First-principles data

Calculations on the 24 Ga atoms in InGaZnO₄ in the amorphous phase (quenched, defect-free, sample ID 1) with LAK on r²SCAN geometries (remark: such values missed their lab check; a learned potential made the glass) yield a mean size of the quadrupole coupling C_Q of ⁷¹Ga (over all) of 15.8 MHz, a mean size of the quadrupole coupling C_Q of ⁷¹Ga (over the 19 bonded to 4 O) of 15.0 MHz and a mean size of the quadrupole coupling C_Q of ⁷¹Ga (over the 5 bonded to 5 O) of 18.8 MHz.
With PBE0-D3(BJ)/SMD//B3LYP-D4 with no outer waters, we obtain for the formation of [Mn(C₅H₇O₂)(H₂O)₄]⁺ from [Mn(H₂O)₆]²⁺ and C₅H₇O₂⁻ with release of 2 H₂O in aqueous solution (ligand, in any protonation state: acetylacetonate) (remark: the same calculation in ωB97M-V/SMD missed its lab check; the method's mean absolute error on like measurements is 8.8 log units) a log10 of the binding constant at 25 °C of 13.5.
With ωB97M-V//PBE0-D3(BJ), we obtain for gaseous MoBr4 an energy of the broken-symmetry singlet relative to the triplet of 30.7 kJ/mol.
With r²SCAN+rVV10, we obtain for a free-standing (100) film of 6 cation layers cut from monoclinic (P21/c) ZrO2 (with 1 × (O added as a peroxide) on each face per 28 Å² cell) (remark: not checked against measurements) a mean cation Bader charge in cation layer 1 (counted from the surface, mean of both faces) of 2.59 e, a mean cation Bader charge in cation layer 2 (counted from the surface, mean of both faces) of 2.66 e and a mean cation Bader charge in cation layer 3 (counted from the surface, mean of both faces) of 2.67 e.
With ωB97M-V without VV10//ωB97X-D3(BJ), we obtain for gaseous P(OEt) (name: ethoxophosphorus) (remark: not checked against measurements) a mean static electronic polarizability of 8.75 Å³.
Calculations on Me-amd ligand loss from AlH₂(Me-amd)* to give AlH₂* and Me-amd* on the (111) surface of copper (Me-amd: N,N'-dimethylacetamidinate) with rev-vdW-DF2 (remark: this method missed its lab check; DFT didn't follow the whole path; a reactant or product has no intact minimum) yield an energy of the transition state relative to the gas-phase reactant of -0.54 eV.
Calculations on AlH2(EtCp) adsorbed on Al/Ni-terminated NiAl(110) with r²SCAN+rVV10//rev-vdW-DF2 (remark: the same calculation in rev-vdW-DF2 missed its lab check; some starts fell apart, so it may be short-lived) yield an adsorption energy (negative if bound) of -2.73 eV and a formation energy (against Al(s), CH4(g) and H2(g)) of 5.99 eV.
Calculations on the gas-phase dissociative ionization e⁻ + GaO(OH) → Ga(OH)⁺ + O + 2 e⁻ with r²SCAN-D4//ωB97X-D3(BJ) (remark: not checked against measurements) yield a thermochemical threshold energy at 0 K of 12.88 eV.
Calculations on gaseous APTES (name: (3-aminopropyl)triethoxysilane) with ωB97M-V without VV10//ωB97X-D3(BJ) yield a dipole moment of 2.25 D and a mean static electronic polarizability of 22.9 Å³.
With r²SCAN+rVV10, we obtain for a C atom (in C2H5Al; bonded to 2 H, C and Al) of the adsorbed product of the step N-H* + N-AlEt2* → (N)2AlEt* + C2H6 (earlier: AlEt3 monomer binds at N-H and loses Et as C2H6) on (NH₂ + H)/AlN(10-10) (one Al-NH₂ bond per top Al, one N-H bond per top N) (adsorption density 1.08 nm⁻²) (remark: the product may have lower forms) a bond length C-H of 1.10 Å, a bond length C-C of 1.54 Å, a bond length C-Al of 1.97 Å and a height above the adsorbate-free surface's top heavy atom of 1.8 Å.
Calculations on a surface Al atom (bonded to 6 O; 0.6 Å below the adsorbate-free surface's top heavy atom) beside intact adsorbed AlEt3 on bare α-Al2O3(0001) (coverage 0.73 per nm²) with r²SCAN on r²SCAN+rVV10 geometries (remark: at best metastable, as a reacted form is lower) yield a Bader charge of Al (ground state) of 2.48 e and a Bader charge of Al (with the core hole, counting its charge) of 2.90 e.
Calculations on the aqueous cleavage of the Si-Si bond of Si(NH2)3-SiH3 (a cluster model of silicon-rich nitride) by HF (3 further explicit waters, etchant at 1 mol/L, associative path) with r²SCAN-D4/SMD//B3LYP-D4 (remark: this method missed its lab check; the change with temperature is unreliable; probably overstates the barrier, as another protonated group would leave first) yield a log10 of the Eyring rate per bond in s⁻¹ (80 °C, 1 mol/L of etchant) of 2.9.
Calculations on a C atom (bonded to 3 H and C) of gaseous 1-ethylcyclopentadiene (EtCpH) (isolated, in vacuum) with r²SCAN ΔSCF on r²SCAN+rVV10 geometries yield a core-level C 1s binding energy (from the vacuum level, calibrated to one measured line) of 290.50 eV, a core-level C 1s binding-energy shift (relative to C bonded to 4 H in gaseous CH4) of -0.34 eV, an initial-state part of the C 1s shift (relative to C bonded to 4 H in gaseous CH4) of 0.28 eV and a final-state (screening) part of the C 1s shift (relative to C bonded to 4 H in gaseous CH4) of -0.62 eV.
Calculations on the gas-phase reaction SnMe3(hmds) → SnMe3 + hmds (hmds: bis(trimethylsilyl)amido) with PBE0-D3(BJ) (remark: not checked against measurements) yield a bond dissociation enthalpy at 298 K of 335.2 kJ/mol and a reaction entropy at 298 K and 1 bar of 221 J/(mol K).
Calculations on Gd–Ge co-doped polar o-phase HfO₂ (Pca2_1) with Gd on 12.5% and Ge on 6.25% of cation sites, compensated by vacancies on 3.12% of O sites (zero external stress, one Hf₂₆Gd₄Ge₂O₆₂ SQS supercell, one domain, index 1 for the long axis and 3 for the polar axis, pointing along P relative to fluorite) with LDA (remark: not checked against measurements) yield a piezoelectric constant d33 of -2.3 pm/V, a piezoelectric constant d31 of 2.4 pm/V, a piezoelectric constant d32 of -2.3 pm/V, a piezoelectric constant d15 of 21.4 pm/V, a piezoelectric constant d24 of 18.4 pm/V and a piezoelectric constant d33,f of a clamped film (along c) of -2.17 pm/V.
With scalar-relativistic r²SCAN, we obtain for an isolated pair of neutral Ta and Os atoms (lowest electronic state found, relative to the separate atoms) (remark: not checked against measurements; lacks spin-orbit coupling, which matters here) an interaction energy (1.8 Å apart) of -3.652 eV and an interaction energy (2 Å apart) of -5.624 eV.